Simulation summary

crystal, theory, remark, result
Ni adatom on free-standing monolayer InSe, r²SCAN+rVV10, the same atoms are lower as another defect; not checked against measurements, formation energy when neutral (from fcc Ni) 2.69 eV
intralayer interstitial S in free-standing monolayer ZrS2 (1T phase), rev-vdW-DF2, the same atoms are lower as another defect; depends on the cell's size; not checked against measurements, formation energy when neutral (from α-S) 2.95 eV; formation energy when neutral (Zr-rich) 5.30 eV; formation energy when neutral (S-rich) 2.95 eV
Y substituting for Te in free-standing monolayer 2H-MoTe2, HSE, "a lower bound, as the guest's own compounds aren't counted; not checked against measurements", "formation energy when neutral (Mo-rich, with Y from hcp Y) 0.47 eV; formation energy when neutral (Te-rich, with Y from hcp Y) 0.97 eV"
N on Se's site beside N on Se's site in the same plane in free-standing monolayer 2H-WSe2, HSE, not checked against measurements, formation energy when neutral (from N2 gas and solid Se) 2.97 eV